DFT results

rev-vdW-DF2 gives the reaction SiHCl3* → SiCl3* + H* on Si-terminated MnP-type RhSi(011) (axes b < a < c) precovered with 3.8 PF3 per nm² (1.58 nm² cell) (remark: this method missed its lab check on clean surfaces' barriers; it binds differently on the clean surface) a ΔE$_{TS}$ relative to the clean surface (gas-phase reference for both) of 0.39 eV.

r2SCAN+rVV10//rev-vdW-DF2 gives the reaction MoCp(CO)2(NO)* → MoCp(CO)2* + NO* on Mo(321) precovered with 10.8 H per nm² (simulation cell of 1.67 nm² in the surface plane) (remark: the same calculation in rev-vdW-DF2 missed its lab check on clean surfaces' barriers; a lower path, on which other bonds change too, may exist; the clean surface's value is doubtful) a ΔE$_{TS}$ relative to the clean surface (gas-phase reference for both) of 2.01 eV.

optB88-vdW//rev-vdW-DF2 gives the reaction Rh(hfac)(CO)2* → Rh(hfac)(CO)* + CO* on Rh(211) precovered with 5.6 NH per nm² (1.78 nm² cell, hfac: hexafluoroacetylacetonate) (remark: the same calculation in rev-vdW-DF2 missed its lab check on clean surfaces' barriers; it binds differently on the clean surface) a ΔE$_{TS}$ relative to the clean surface (gas-phase reference for both) of 1.11 eV.

r2SCAN+rVV10//rev-vdW-DF2 predicts that the Langmuir–Hinshelwood step SiH$_{4}$* + Cl* → SiH$_{3}$* + HCl* on Cl-precovered (9.5 Cl per nm²), Si-terminated NiSi$_{2}$(111) (simulation cell of 1.15 nm² in the surface plane) (remark: the same calculation in rev-vdW-DF2 missed its lab check on clean surfaces' barriers; the barrier may be too high, as the path starts above the reactants' lowest state; the surface itself rearranges; the layer rearranges into a higher form than its reference, and a lower one may exist; the clean surface's value is doubtful; it binds differently on the clean surface) has a ΔE$_{TS}$ relative to the clean surface (gas-phase reference for both) of 2.97 eV.

rev-vdW-DF2 predicts that CoH(PF$_{3}$)$_{4}$* → CoH(PF$_{3}$)$_{3}$* + PF$_{3}$* on CH$_{3}$-precovered (5.1 nm⁻²) Co/Si-terminated CoSi(100) (simulation cell of 1.56 nm² in the surface plane) (remark: this method missed its lab check on clean surfaces' barriers; only an estimate, as no saddle converged; the clean surface's value is doubtful) has a ΔE$_{TS}$ relative to the clean surface (gas-phase reference for both) of 1.15 eV.

r2SCAN+rVV10//rev-vdW-DF2 gives TiCl$_{4}$* → TiCl$_{3}$* + Cl* on Si-terminated C54-TiSi$_{2}$(111) with 17.6 H/nm² preadsorbed (simulation cell of 1.36 nm² in the surface plane) (remark: the same calculation in rev-vdW-DF2 missed its lab check on clean surfaces' barriers; the layer has a lower arrangement that the search missed; the barrier may be too high, as the path starts above the reactants' lowest state; the surface itself rearranges; the search may have missed a lower arrangement of the layer; may include a further rebuilding of the surface; it binds differently on the clean surface) a ΔE$_{TS}$ relative to the clean surface (gas-phase reference for both) of 0.82 eV.

RPBE//rev-vdW-DF2 predicts that the elementary step NbBr$_{5}$* → NbBr$_{4}$* + Br* on NbSi$_{2}$(10$\bar{1}$2) (Si termination) with CH$_{3}$ pre-adsorbed at 6.5 per nm² (simulation cell of 1.53 nm² in the surface plane) (remark: the barrier may be far too high, as the path may not begin at the reactant's lowest pose; the surface itself rearranges; the layer rearranges into a higher form than its reference, and a lower one may exist; may include a further rebuilding of the surface; only an estimate, as no saddle converged; it binds differently on the clean surface) has a ΔE$_{TS}$ relative to the clean surface (gas-phase reference for both) of 3.99 eV.

r2SCAN+rVV10//rev-vdW-DF2 predicts that the reaction CoCp(CO)2* → Co(cyclo[CCHCHCHCH])(CO)2* + H* on Si-terminated CoSi2(111) precovered with 3.4 (Cp) per nm² (simulation cell of 1.49 nm² in the surface plane) (remark: the same calculation in rev-vdW-DF2 missed its lab check on clean surfaces' barriers; the barrier may be far too high, as the path may not begin at the reactant's lowest pose; the surface itself rearranges; the layer rearranges into a higher form than its reference, and a lower one may exist; the search may have missed a lower arrangement of the layer; it binds differently on the clean surface) has a ΔE$_{TS}$ relative to the clean surface (gas-phase reference for both) of 2.05 eV.

RPBE//rev-vdW-DF2 predicts that the Si$_{3}$H$_{8}$* → SiH$_{3}$SiH$_{2}$SiH$_{2}$* + H* elementary reaction on Si-terminated IrSi ((011) facet, axes b < a < c) with an F precoverage of 5.1 per nm² (simulation cell of 1.57 nm² in the surface plane) (remark: the clean surface's value is doubtful) has a ΔE$_{TS}$ relative to the clean surface (gas-phase reference for both) of 0.05 eV.

optB88-vdW//rev-vdW-DF2 predicts that the reaction Pt(CH3)3(Cp)* → Pt(CH3)3* + (Cp)* on Si-terminated PtSi(011) (axes b < a < c) precovered with 3.8 CH3 per nm² (simulation cell of 1.58 nm² in the surface plane) (remark: the same calculation in rev-vdW-DF2 missed its lab check on clean surfaces' barriers; the barrier may be too high, as the path starts above the reactants' lowest state; the saddle has no imaginary mode on a rigid slab; the clean surface's value is doubtful; it binds differently on the clean surface; further bonds break past the saddle) has a ΔE$_{TS}$ relative to the clean surface (gas-phase reference for both) of -0.43 eV.

RPBE//rev-vdW-DF2 gives the elementary step MoBr$_{4}$* → MoBr$_{3}$* + Br* on Mo$_{3}$Si(110) (Si termination) with N(CH$_{3}$)$_{2}$ pre-adsorbed at 3.7 per nm² (simulation cell of 1.35 nm² in the surface plane) (remark: the layer rearranges into a higher form than its reference, and a lower one may exist; the search may have missed a lower arrangement of the layer) a ΔE$_{TS}$ relative to the clean surface (gas-phase reference for both) of 2.56 eV.

rev-vdW-DF2 gives the reaction NiCp(NO)* → Ni(NO)* + (Cp)* on Al/Ni-terminated NiAl(110) precovered with 10.7 H per nm² (0.94 nm² cell) (remark: this method missed its lab check on clean surfaces' barriers; the barrier may be too high, as the path starts above the reactants' lowest state; the saddle has no imaginary mode on a rigid slab; the layer rearranges into a higher form than its reference, and a lower one may exist; the clean surface was searched harder than the layer) a ΔE$_{TS}$ relative to the clean surface (gas-phase reference for both) of 1.94 eV.

optB88-vdW//rev-vdW-DF2 predicts that Si$_{3}$H$_{8}$(ad) → SiH$_{3}$SiH$_{2}$SiH$_{2}$(ad) + H(ad) on Ni/Si-terminated NiSi(111) precovered with 6.9 × 10¹⁴ Cl atoms/cm² (simulation cell of 1.16 nm² in the surface plane) (remark: the same calculation in rev-vdW-DF2 missed its lab check on clean surfaces' barriers; it binds differently on the clean surface) has a ΔE$_{TS}$ relative to the clean surface (gas-phase reference for both) of 0.34 eV.

RPBE//rev-vdW-DF2 predicts that the reaction Al(CH3CH(CH2)CH3)3* → Al(CH3CH(CH2)CH3)2* + CH3CH(CH2)CH3* on Al-terminated RuAl(100) precovered with 2.5 (Cp) per nm² (simulation cell of 1.61 nm² in the surface plane) (remark: the clean surface was searched harder than the layer; it binds differently on the clean surface) has a ΔE$_{TS}$ relative to the clean surface (gas-phase reference for both) of 1.90 eV.

rev-vdW-DF2 gives the reaction Al(CH3)2Cl* → Al(CH3)2* + Cl* on Al-terminated γ-TiAl(110) precovered with 6.6 I per nm² (simulation cell of 1.37 nm² in the surface plane) (remark: this method missed its lab check on clean surfaces' barriers; the surface itself rearranges; the layer rearranges into a higher form than its reference, and a lower one may exist; may include a further rebuilding of the surface; it binds differently on the clean surface) a ΔE$_{TS}$ relative to the clean surface (gas-phase reference for both) of 0.92 eV.

optB88-vdW//rev-vdW-DF2 gives the reaction HCOOH* → HCO* + OH* on Ir(111) precovered with 7.8 Cl per nm² (1.03 nm² cell) (remark: the same calculation in rev-vdW-DF2 missed its lab check on clean surfaces' barriers; the layer rearranges into a higher form than its reference, and a lower one may exist; the search may have missed a lower arrangement of the layer; it binds differently on the clean surface) a ΔE$_{TS}$ relative to the clean surface (gas-phase reference for both) of 1.09 eV.

r2SCAN+rVV10//rev-vdW-DF2 predicts that the reaction Sc(Me-amd)3* → Sc(CH3NC(CH3)NCH2)(Me-amd)2* + H* on Al/Sc-terminated Al3Sc(111) precovered with 15.3 Al per nm² (2.03 nm² cell, Me-amd: N,N'-dimethylacetamidinate) (remark: the same calculation in rev-vdW-DF2 missed its lab check on clean surfaces' barriers; the surface itself rearranges; the layer rearranges into a higher form than its reference, and a lower one may exist; it binds differently on the clean surface) has a ΔE$_{TS}$ relative to the clean surface (gas-phase reference for both) of 0.51 eV.

RPBE//rev-vdW-DF2 gives dissociation of adsorbed WOF$_{4}$ into WOF$_{3}$* and F* on Si-terminated WSi$_{2}$(112) (tetragonal phase) bearing 4.8 CH$_{3}$ per nm² (simulation cell of 1.24 nm² in the surface plane) (remark: the layer rearranges into a higher form than its reference, and a lower one may exist; it binds differently on the clean surface; the clean surface's value is doubtful) a ΔE$_{TS}$ relative to the clean surface (gas-phase reference for both) of 1.70 eV.

optB88-vdW//rev-vdW-DF2 predicts that the reaction Ti(N(CH3)2)2Cl2* → Ti(N(CH3)2)2Cl* + Cl* on Al-terminated Al3Ti(110) precovered with 7.1 CH3 per nm² (simulation cell of 1.4 nm² in the surface plane) (remark: the same calculation in rev-vdW-DF2 missed its lab check on clean surfaces' barriers; the layer has a lower arrangement that the search missed; the layer rearranges into a higher form than its reference, and a lower one may exist; the search may have missed a lower arrangement of the layer; the layer is metastable; only an estimate, as no saddle converged; it binds differently on the clean surface) has a ΔE$_{TS}$ relative to the clean surface (gas-phase reference for both) of 1.81 eV.

r2SCAN+rVV10//rev-vdW-DF2 gives the surface reaction SiH$_{2}$I$_{2}$_ad → SiHI$_{2}$_ad + H_ad on Si-terminated TaSi$_{2}$(10$\bar{1}$2) in the presence of 15.7 coadsorbed F per nm² (simulation cell of 1.53 nm² in the surface plane) (remark: the same calculation in rev-vdW-DF2 missed its lab check on clean surfaces' barriers; the layer has a lower arrangement that the search missed; the surface itself rearranges; the layer rearranges into a lower form than its reference; the search may have missed a lower arrangement of the layer; may include a further rebuilding of the surface; it binds differently on the clean surface; the clean surface's value is doubtful) a ΔE$_{TS}$ relative to the clean surface (gas-phase reference for both) of 1.78 eV.

rev-vdW-DF2 predicts that the reaction Ru(CH2CHCHCH2)(PhEt)* → Ru(CH2CHCHCH)(PhEt)* + H* on Ru(10-15) precovered with 5.9 CO per nm² (1.69 nm² cell, PhEt: ethylbenzene) (remark: this method missed its lab check on clean surfaces' barriers) has a ΔE$_{TS}$ relative to the clean surface (gas-phase reference for both) of 0.45 eV.